DFT results

At the r2SCAN on HSE06 geometries level, B substituting for Al complexed with a vacancy on the Al sublattice (B_Al–V_Al) in wurtzite AlN (charge 0, spin 3/2, about C1 symmetry, nucleus: Al with 4 N at 1.86 to 1.93 Å, 3.57 Å from the atom with the most spin) shows a ²⁷Al quadrupolar coupling constant of 4.13 MHz and a spin density integrated over the atom's Voronoi cell of -0.002 electrons.